First-principles data

| Formula | Space group | System | Functional | Result |
|---|---|---|---|---|
| baddeleyite-type hafnia | - | defect pair of a W-for-Hf substitution and a Hf vacancy, charge state -3, total spin 1/2, approximate point group C1 | DFT-HSE06 | total spin population on the Hf atoms 0.04 electrons; total spin population on the O atoms 0.23 electrons; total spin population on the W atoms 0.73 electrons |
| HZO | Pc | defect pair of a La-for-Zr substitution and a W-for-Hf substitution, polar o-phase, alternating Hf and Zr (001) layers, charge state -1, total spin S = 1, near-C1 point symmetry | r²SCAN on HSE06 geometries | total spin population on the Hf atoms 0.03 electrons; total spin population on the La atoms 0.01 electrons; total spin population on the O atoms 0.44 electrons; total spin population on the W atoms 1.45 electrons; total spin population on the Zr atoms 0.07 electrons |